Simulation summary

optB88-vdW gives a nanosheet of AgSb2Te4 in R-3m (2 layers) a density of states within about 0.2 eV of the Fermi level of 0.578 states/eV per atom.
DFT-PBEsol predicts that a substitutional bismuth impurity at the aluminum site in Heusler NbRu₂Al (substituted fraction x = 1/8) has a substitution energy of 3.63 eV.
DFT-HSE06 predicts that La2IrSn8 in Cmmm has a density of states within about 0.4 eV of the Fermi level of 0.343 states/eV per atom.
HSE12s predicts that Sc3Ir2Ga3 in P31m has a density of states within about 0.4 eV of the Fermi level of 0.485 states/eV per atom.
PBEsol+D3(BJ) gives CdGa2GeO6 in C2/c (remark: doubtful) a hole mass (harmonic mean over directions) of 6.300 m_e.
DFT-r2SCAN gives yttrium replacing zirconium (Y_Zr) in Be17Zr2 in R-3m (1 in 4) a lattice constant a of 7.561 Å, a lattice constant c of 11.05 Å, a mean distance from the doped site to its 19 nearest neighbours of 2.820 Å and a change in volume per atom of 2.040 %.
DFT-HSE06 predicts that chlorine replacing oxygen (Cl_O) in cubic potassium tantalate (1 in 24) (remark: doubtful: it includes the strain energy of another functional's geometry) has a substitution energy of 4.44 eV.
EAM (force field) predicts that Fe4PtPd in F-43m has a shear modulus (Hill average) of 86.64 GPa, a Young's modulus (Hill average) of 229.2 GPa, an elastic constant C11 of 309.9 GPa, an elastic constant C12 of 168.3 GPa, an elastic constant C44 of 99.17 GPa and a Poisson's ratio (Hill average) of 0.323.